We ran HSE06 on r2SCAN geometries on a Ga atom (bonded to 5 O; 3.52 Å from the defect) at an O vacancy holding one H (charge -1; as H on metal; the missing O was bonded to 1 In and 2 Ga; nearest metals Ga at 1.7 Å, In at 1.8 Å, Ga at 2.2 Å, Ga at 3.2 Å and Ga at 3.3 Å) in amorphous In-Ga mixed oxide with a molar In-to-Ga ratio of 1:5 (remark: such values missed their lab check; a learned potential made the glass; metals trap two of the electrons, and in HSE06 such forms are almost never as stable as charge +1) and found that its ⁷¹Ga NMR quadrupolar coupling parameter C_Q is 18.0 MHz.
When the reaction N(CH3)2* → CH3NCH2* + H* on Al-terminated Al3Ta(110) precovered with 17.2 Al per nm² (1.4 nm² cell) is calculated with RPBE//rev-vdW-DF2 (remark: the barrier may be too high, as the path starts above the reactants' lowest state; the saddle has no imaginary mode on a rigid slab), the activation barrier relative to the adsorbed reactant is 1.62 eV and the ΔETS relative to the clean surface (gas-phase reference for both) is 0.43 eV.
When Al-site Nb in Y3Al5O12 garnet (on the 16a site with 6 O neighbours at a mean 1.92 Å) is calculated with DFT (r2SCAN), the closest niobium–oxygen distance, charge state -2 is 2.14 Å and the magnitude of the Nb displacement from its lattice site for defect charge -2 is 0.27 Å.
When a gain peak (mostly the antisymmetric stretch of H bonded to two Si) in the infrared difference spectrum (after less before, reacting groups only, field normal to the surface, 20 cm-1 line width) of the step H* + H* → H2(g) (with both atoms from the first of two neighbouring top atoms that aren't dimerised (SiH-H and SiH-H); each site atom also has an outer H) on H-covered Ge(001)-2×1, with its top layer of Si (2.6 nm² cell) is calculated with r2SCAN+rVV10 (remark: not checked against measurements; the product may have lower forms), the increase in infrared intensity per cell (equivalent single line of the same height) is 2.2 km/mol.
We ran binary-encounter-Bethe (BEB) theory on G0W0 levels//ωB97X-D3(BJ) on gaseous Te(NMe2) (name: (dimethylamido)tellurium) (remark: this method missed its lab check) and found that its peak value of the total electron ionisation cross-section Q_ion is 14.4 Å².
When the surface reaction H2O2(ads) → 2 OH(ads) on Rh(111) with CH2CHCH2 preadsorbed at a coverage of 3.0 nm⁻² (1.01 nm² cell) is calculated with RPBE//rev-vdW-DF2 (remark: any barrier to entering the layer is left out), the apparent activation energy relative to the gas-phase reactant is 0.31 eV.
When an In atom (bonded to 5 O; to 4 O without the defect; 2.72 Å from the defect) at interstitial H (charge +1; as a hydroxyl; nearest metals Zn at 2.5 Å, Ga at 2.5 Å, Zn at 2.5 Å, In at 2.7 Å and In at 2.7 Å) in amorphous InGaZnO_x (In/Ga/Zn molar ratio 2/1/2) is calculated with DFT (r2SCAN) (remark: not checked against measurements; a learned potential made the glass; includes a lasting rearrangement of the glass; without the cell's charged background, about 0.2 eV higher per unit of positive charge; with the core hole its sign may differ), the initial-state In 1s binding energy relative to the average for indium in the defect-free film is 0.18 eV and the change in the atom's initial-state In 1s binding energy on introducing the defect is -0.14 eV.
When Cu substituting for Al at the Σ5 (210)[001] symmetric tilt grain boundary in CsCl-type RuAl (substituting for Al 2.7 Å from the boundary plane, one solute atom per 1.19 nm²) is calculated with DFT (r2SCAN) (remark: not checked against measurements), the segregation energy from substitutional solution in the RuAl bulk (negative when the solute is bound) is -0.25 eV.